Calculated properties

When Ga2Al3As4Sb in Imm2 is calculated with HSE06 hybrid DFT, the heat of formation is -0.48 eV/atom. We ran BEEF-vdW on MgHg$_{2}$Te$_{3}$ in No. 44 and found that its calculated widest gap in the density of states around E$_{F}$ is 0.277 eV and its calculated occupied-unoccupied gap is 0.277 eV. We ran DFT-LDA on a neutral Ca vacancy in LiCaCl3 in R3c (40-atom cell) and found that its calculated widest gap in the density of states around E$_{F}$ is 5.567 eV and its calculated occupied-unoccupied gap is 0.000 eV. When Rb$_{5}$SrK$_{2}$Zn$_{4}$Ge$_{4}$ in No. 8 (dopants far apart) is calculated with HSE12s, the calculated widest gap in the density of states around E$_{F}$ is 0.425 eV and the max. atomic spin moment m$_{s}$ is 0.000 Bohr magnetons. We ran DFT-LDA on the Ga$_{3}$NAsSb(010) surface in No. 44 (9.8 Å thick film) and found that its work function Φ is 4.11 eV. When Mo$_{2}$Re$_{2}$S$_{5}$Te$_{3}$ in No. 6 is calculated with r²SCAN+D3(BJ), the average volume per atom is 20.4 Å^3/atom. We ran DFT (PBEsol) on a neutral Nb vacancy in NbMoN2 in P-6m2 (36-atom cell) and found that its electronic DOS in a window of about ±0.4 eV centered on the Fermi energy is 0.358 states/eV per atom. We ran HSE06 hybrid DFT on the neutral point defect Se$_{Te}$ (next to 3 W) in W$_{3}$MoSe$_{5}$Te$_{3}$ in No. 1 (24-atom supercell, referenced to the pure elements) (remark: doubtful: it includes the strain energy of another functional's geometry) and found that its E$_{f}$ is -0.76 eV. We ran OFR2 on the point defect Fe$_{V}$ in VPt$_{9}$Pd$_{2}$ in No. 123 (site fraction 1/4) and found that its electronic DOS in a window of about ±0.4 eV centered on the Fermi energy is 1.283 states/eV per atom, its spin polarization near the Fermi level is 2.16 % and its max. atomic spin moment m$_{s}$ is 3.328 Bohr magnetons. We ran WC on the HfZr$_{2}$Rh$_{2}$NiAl$_{3}$(010) surface in No. 38 (6.1 Å thick film) and found that its work function Φ is 3.29 eV. When AlB2-type ytterbium diboride is calculated with r2SCAN meta-GGA (remark: doubtful: the average over energy may be far from the value at the Fermi level itself, and can even change the other way), the electronic DOS in a window of about ±0.4 eV centered on the Fermi energy is 3.066 states/eV per atom. When the In$_{2}$AlAs$_{3}$(10$\bar{1}$0) surface in No. 164 (10.2 Å thick film) is calculated with DFT (PBEsol), the work function Φ is 4.38 eV. We ran MGGAC on Co$_{3}$Pd$_{2}$Ni$_{3}$ in No. 156 and found that its electronic DOS in a window of about ±0.4 eV centered on the Fermi energy is 0.990 states/eV per atom, its spin polarization near the Fermi level is -70.10 % and its max. atomic spin moment m$_{s}$ is 2.054 Bohr magnetons. When the ordered W$_{0.75}$Mo$_{0.25}$C(11$\bar{2}$0) surface in No. 187 (4.3 Å thick film) is calculated with r2SCAN meta-GGA, the average nearest-neighbor distance is 2.078 angstrom, the distance between the top and bottom atomic planes of the slab is 2.718 angstrom and the minimum interatomic distance is 2.035 angstrom. We ran r2SCAN meta-GGA on a neutral Si vacancy in MoSi in P4/nmm (32-atom cell) and found that its electronic DOS in a window of about ±0.4 eV centered on the Fermi energy is 0.375 states/eV per atom. We ran DFT (PBEsol) on the CoCuIn$_{3}$(11$\bar{2}$0) surface in No. 156 (6.6 Å thick film) and found that its work function Φ is 4.42 eV. When the point defect Li$_{Fe}$ in iron in No. 225 (site fraction 1/27) is calculated with TM (remark: doubtful: the cells may be in different spin or electronic states, so their differences needn't come from the stated change), the total spin moment m$_{s}$ of the cell is 26.58 Bohr magnetons. When the neutral point defect V$_{Ga}$ (site 3 of 3) in Sc$_{2}$RhGa$_{8}$ in No. 65 (33 atoms per supercell) is calculated with HSE06 hybrid DFT, the electronic DOS in a window of about ±0.4 eV centered on the Fermi energy is 0.286 states/eV per atom. When the neutral point defect V$_{Pb}$ (site 4 of 4) in Pb$_{7}$HgTe$_{8}$ in No. 47 (32-atom supercell, referenced to the pure elements) is calculated with DFT-LDA (remark: doubtful: it includes the strain energy of another functional's geometry), the E$_{f}$ is 2.20 eV. We ran DFT (PBEsol) on Rb2TeBr2Cl2I2 in C2/m and found that its average volume per atom is 35.7 Å^3/atom. When the neutral point defect V$_{S}$ (site 1 of 4) in Cd$_{5}$ZnS$_{4}$Te$_{2}$ in No. 156 (36 atoms per supercell) is calculated with DFT (PBEsol), the calculated occupied-unoccupied gap is 0.022 eV. When the point defect Ti$_{Sn}$ in La$_{4}$SnSe$_{3}$ in No. 139 (site fraction 1/4) is calculated with DFT (PBEsol), the electronic DOS in a window of about ±0.4 eV centered on the Fermi energy is 0.608 states/eV per atom, the spin polarization near the Fermi level is 8.17 %, the total spin moment m$_{s}$ of the cell is 2.818 Bohr magnetons and the max. atomic spin moment m$_{s}$ is 1.605 Bohr magnetons. We ran HSE06 hybrid DFT on the neutral point defect Zn$_{Te}$ (site 5 of 5) in Mg$_{2}$Zn$_{4}$SeTe$_{5}$ in No. 156 (36-atom supercell, referenced to the pure elements) (remark: doubtful: it includes the strain energy of another functional's geometry) and found that its E$_{f}$ is 4.21 eV. When the Ag$_{5}$Al$_{6}$(100) surface in No. 12 (9.3 Å thick film) is calculated with HISS, the calculated band gap is 0.00 eV. We ran r2SCAN meta-GGA on the InAlBP$_{3}$(010) surface in No. 44 (5.5 Å thick film) (remark: doubtful) and found that its work function Φ is 5.09 eV. We ran r2SCAN meta-GGA on Ni$_{3}$Cu$_{2}$Al$_{5}$ in No. 65 and found that its average volume per atom is 12.2 Å^3/atom. When a Re_W^× center in NbW2ReSe8 (niobium tungsten rhenium selenide) in No. 44 (24-atom supercell, referenced to the pure elements) is calculated with HSE06+D3(BJ) (remark: doubtful: it includes the strain energy of another functional's geometry), the E$_{f}$ is 1.52 eV. We ran HISS on the (110) surface of Ta5W4 in I4/mmm (20.5 Å film) and found that its calculated band gap is 0.00 eV. When ScInGaCrO$_{6}$ in No. 146 is calculated with HSE06 hybrid DFT, the calculated band gap is 3.95 eV. We ran HSE06 hybrid DFT on the point defect Be$_{Si}$ in scheelite-type zirconium silicate (site fraction 1/4) and found that its lattice parameter a is 4.737 angstrom, its lattice constant c is 10.47 angstrom, its ⟨d⟩ from the doped site to its 4 NNs is 1.674 angstrom and its ΔV$_{atom}$/V$_{atom}$ is 0.077 %. We ran r2SCAN meta-GGA on Ca$_{3}$ScNBiSb in No. 15 and found that its average distance between Sb and its 9 nearest neighbours is 3.252 angstrom and its average distance between Bi and its 9 nearest neighbours is 3.264 angstrom. When Pb2Sn2S2TeSe in C2/m is calculated with DFT (PBEsol), the average volume per atom is 27.0 Å^3/atom.